DFT results

gaseous HfMe4, name: tetramethylhafnium / ωB97M-V//ωB97X-D3(BJ) (remark: the ion is at best metastable) / Hf 5d AO contribution to the excess-electron MO (optimized anion): 70 % / Hf 6s AO contribution to the excess-electron MO (optimized anion): 14 % / H 1s AO contribution to the excess-electron MO (optimized anion): 7 % / portion of the geometry-optimised anion's extra-electron orbital falling outside the shells occupied in the free atoms: 7 % / RMS orbital radius of the additional electron in the relaxed negative ion: 2.1 Å
a-In–Ga–Zn–O with cation ratio In:Ga:Zn = 2:3:1, O atom (bonded to 2 Ga and 1 Zn; 3.37 Å from the defect) at an O vacancy holding one H (charge -1; as H on metal; the missing O was bonded to 1 In and 2 Ga; nearest metals Ga at 2.0 Å, In at 2.1 Å, Ga at 2.2 Å, Ga at 2.6 Å and Ga at 3.4 Å) / HSE06 on r2SCAN geometries (remark: such values missed their lab check; a learned potential made the glass; it may ionize in a larger cell; metals trap two of the electrons, and in HSE06 such forms are almost never as stable as charge +1) / ¹⁷O QCC (C_Q): 4.36 MHz